DFT results

β-Si3N4(0001) with 6.0 NH2 and 6.0 NH per nm², etch step (*N)2(*NH)Si(SH) + HF(g) + H2O(g) → (*N)2SiF(SH) + *NH2 + H2O(g) (HF breaking the Si-N back bond (to *NH), with H2O as the proton's relay), 1.50 nm² cell; r2SCAN+rVV10 (remark: the path runs on past a lower adduct); E_HOMO − E_vac of the slab (after the step, any gaseous product desorbed) -4.82 eV; slab LUMO energy vs. vacuum after reaction, with any gas-phase product removed -0.88 eV; change in perpendicular dipole moment per cell from the starting surface to the end of the step (positive towards the vacuum, any evolved gas removed) -0.23 e Å
hydroxylated monoclinic HfO2(-111), with 2.3 terminal OH and 2.3 bridging OH per nm², reaction O-H* + GeF4 → O-GeF3* + HF (first ligand exchange), 1.31 nm² cell; r2SCAN+rVV10; top of the slab's occupied states referenced to vacuum before the step -7.02 eV; E_LUMO of the slab vs. vacuum (before the step) -2.18 eV; transition-state shift in the cell's outward dipole with respect to the surface before the reaction step -0.62 e Å